Simulation summary

formula, space group, case, method, remark, substitution energy [eV]
Pd3Pt2NiGe3, Pm, "Ir-on-Pt substitution (4-fold site), substitution level 1/8", optB88-vdW, doubtful: it includes the strain energy of another functional's geometry, 0.59
TiAl2, I41/amd, "Nb substituting for Al (next to 8 Al and 4 Ti), 1 in 16", r2SCAN, -, 0.73
Sc2VIr5B2, P4/mbm, "Al substituting for B, 1 in 8", PBEsol, doubtful, 0.75
Si4CGe3, Pmm2, "B substituting for C, 1 in 4", PBEsol, -, -0.59
VMo2TaS8, Pmm2, "Nb-on-Mo substitution (site 2 of 2), substitution level 1/4", LDA, doubtful: it includes the strain energy of another functional's geometry, -0.33
MgHf2Pd9, P4/mmm, "Zn substituting for Pd (site 2 of 4), 1 in 18", PBEsol, -, 0.24
Ba3CaMg4, P4/mmm, "In-on-Mg substitution (9-fold site), substitution level 1/16", rVV10, doubtful: it includes the strain energy of another functional's geometry, -0.89
MoTe2, -, "Nb substituting for Mo in a sheet, 1 in 12", HSE06, doubtful: it includes the strain energy of another functional's geometry, -0.51
Sr2CoPdN, P4/mmm, "K substituting for Sr, 1 in 12", HSE06, -, 1.68
BaSrSn2Se4, P2/m, "P-on-Se substitution (next to 1 Ba, 3 Sn and 2 Sr), substitution level 1/16", PBEsol, -, 1.94
CrPd5Te, P4/mmm, "S-on-Te substitution, substitution level 1/4", r2SCAN+rVV10, not the ground state; doubtful: it includes the strain energy of another functional's geometry, 0.43
Zr3NiCu2Al3, P31m, "Zn-on-Cu substitution, substitution level 1/6", mBEEF, doubtful: it includes the strain energy of another functional's geometry, -0.07